Simulation summary

crystal & symmetry & system & functional & remark & net spin within the atom's Voronoi cell [electrons] \\
\hline
diamond cubic Si & Fd$\bar{3}$m & Sn$_{\mathrm{Si}}$-F$_{\mathrm{i}}$ associate, charge 0, spin 1/2, about Cs symmetry, nucleus: Si with 3 Si at 2.33 to 2.34 Å and 1 Sn at 2.51 Å, 2.51 Å from the atom with the most spin, mean of 2 alike & DD-PBE0 on HSE06 geometries & this charge is never the stable one; probably depends on the cell's size & 0.038 \\